4H-CSi, point defect Sc_C, polytype 4H, h site, charge q = +1, relaxed off-site into a configuration resembling Sc_i–V_C
functional: HSE06 hybrid DFT
remark: from a small supercell, whose images affect the defect strongly
on-site force constant of Sc (softest direction): 21.8 eV/Å²
on-site force constant of Sc (intermediate direction): 29.8 eV/Å²
on-site force constant of Sc (stiffest direction): 33.6 eV/Å²

molecular N₂ interstitial defect in amorphous GaZnO (Ga/Zn = 2/1), site: beside a void, species at charge 0: N₂ molecule, metal bonds: none for one N and Zn at 2.20 Å for the other, Fermi level: CBM, reference: N₂ gas
functional: r2SCAN meta-GGA
remark: a learned potential made the glass; not checked against measurements; without dispersion; one site in one model
formation energy (charge 0): 0.95 eV

A-type La₂O₃, point defect B_O, substitutional site 1a, first coordination shell 6 × La and 6 × O, average site-to-neighbour distance 2.94 Å
functional: DD-RSH-CAM
distance from the B atom to its nearest neighbour, O (charge +5): 1.36 Å
displacement of the B atom from the lattice site (charge +5): 0.77 Å
distance from the B atom to its nearest neighbour, O (charge +3): 1.40 Å
displacement of the B atom from the lattice site (charge +3): 0.33 Å
distance from the B atom to its nearest neighbour, O (charge +1): 1.43 Å
displacement of the B atom from the lattice site (charge +1): 0.21 Å

amorphous HfO₂ surface bearing 6.7 OH groups per nm², reaction O-H* + HfCp2Cl2 → O-Hf(C5H5)Cl2* + CpH (HfCp2Cl2 = dichlorobis(cyclopentadienyl)hafnium) at a full inhibitor layer of (dimethylamino)trimethylsilane (bound by SiMe3(NMe2) + H* → SiC3H9* + C2H7N; 2.5 per nm²), 1.19 nm² surface unit cell
functional: r2SCAN+rVV10
remark: not checked against measurements; one patch of a glass that a learned potential made; other bonds change too
reaction energy (from the separated reactants to the adsorbed products): 1.22 eV
reaction energy (from the separated reactants to the separated products): 1.01 eV